## titanium niobium silicide TiNbSi2 [Immm], with +0.5% equibiaxial strain parallel to (001) in the ordered crystal's frame
PBEsol results
electronic density of states near the Fermi level (within about 0.4 eV): 0.518 states/eV per atom

## nickeline (NiAs) [P63/mmc], (11-20) surface, 3.6 Å film
PBE results
electronic density of states near the Fermi level (within about 0.4 eV): 0.549 states/eV per atom

## CuCr2Se4 [I41/amd], Al substituting for Cu, 1 in 4
PBEsol results
remark: doubtful: the average over energy may be far from the value at the Fermi level itself, and can even change the other way
electronic density of states near the Fermi level (within about 0.4 eV): 0.254 states/eV per atom

## TiNbAl6 [C2/m], neutral Al vacancy (next to 8 Al, 2 Nb and 2 Ti), 24-atom cell
LDA results
electronic density of states near the Fermi level (within about 0.4 eV): 0.485 states/eV per atom

## ZrNi2 [Fd-3m]
RPBE results
electronic density of states near the Fermi level (within about 0.4 eV): 1.019 states/eV per atom

## CsCl-type MgPd [Pm-3m]
SCAN results
electronic density of states near the Fermi level (within about 0.4 eV): 0.350 states/eV per atom

## zirconium titanium platinum silicide Zr2TiPtSi4 [Pm], neutral vacancy on the zirconium sublattice (V(Zr)) (14-fold site), 32-atom host supercell
PBE results
remark: doubtful: the average over energy may be far from the value at the Fermi level itself, and can even change the other way
electronic density of states near the Fermi level (within about 0.4 eV): 0.536 states/eV per atom

## ordered Zr0.25Hf0.25Ti0.5N [C2/m]
PBEsol results
electronic density of states near the Fermi level (within about 0.4 eV): 0.381 states/eV per atom
ΔE_mix vs. C2/m ZrTi3N4 and C2/m ZrHf3N4: 10.22 meV per atom

## titanium tungsten carbide Ti3W3C5 [Cm]
PBEsol results
electronic density of states near the Fermi level (within about 0.4 eV): 0.354 states/eV per atom

## intermetallic Al3Ag [Pm-3m]
MS2 results
electronic density of states near the Fermi level (within about 0.4 eV): 0.371 states/eV per atom

## tantalum tungsten molybdenum nitride TaW2MoN4 [P3m1], neutral tungsten antisite on the molybdenum site (W(Mo)), 32-atom host supercell
PBE results
electronic density of states near the Fermi level (within about 0.4 eV): 0.345 states/eV per atom

## CdI2-type Br2Fe
vdW-DF results
electronic density of states near the Fermi level (within about 0.4 eV): 0.822 states/eV per atom
spin polarisation near the Fermi level: -99.45 %
largest single-site spin moment (m_max): 3.480 μB
observed: ordered moment = 4.4 μB (hexagonal, for Fe, neutron diffraction)